Computed values

Al3PAs2 (P3m1, No. 156) was studied in PBE+D2, where its E_form equals -0.5 eV atom⁻¹.
ordered SnS1.25Se0.75 (Cm, No. 8) (Cm order with 46% unlike pairs) was studied in PBE+D3 (remark: doubtful: it includes the strain energy of another functional's geometry), where its E_form equals -0.4 eV atom⁻¹.
SbGaN2 (P3m1, No. 156) was studied in LDA, where its E_form equals 0.0 eV atom⁻¹.
Within PBEsol, GaB3P4 (Amm2, No. 38) (Ima2 order) is found to have an E_form of -0.2 eV atom⁻¹.